DFT results

Q: What does HSE06 ΔSCF on r2SCAN+rVV10 geometries give for a C atom (in C6H15O3Si; bonded to 3 H and C; one of 3 alike) of the adsorbed product of the step O-H* + Si(OEt)4 → O-Si(OEt)3* + EtOH on hydroxylated α-cristobalite SiO<sub>2</sub>(101) (single silanols, 4.9 OH/nm²) (surface concentration Γ = 0.61 nm⁻²) (remark: not checked against measurements; the product may have lower forms)?
A: The core-level C 1s binding-energy shift (relative to C bonded to 3 H and C in gaseous Si(OEt)4) is -0.08 eV.

Task: estimate the PBEsol ΔSCF on HSE06 geometries result for an O atom (bonded to 2 Si at 1.60 to 1.64 Å with an angle of 149°; 3.0 Å from the defect's centre; 4.2 Å into the amorphous SiO2 from the interface) at interstitial H (charge -1; 4.5 Å into the amorphous SiO2 from the interface) in a stack of SiO2 on Si(001) (model 3) (remark: atoms' shifts narrowly missed their lab check; one small model of the interface).
Answer: O 1s CLS vs. the same atom with the defect absent -0.82 eV, contribution of initial-state effects to the oxygen 1s XPS shift compared with the same atom without the defect -0.73 eV and final-state component of the O 1s CLS vs. the same atom in the defect-free cell -0.09 eV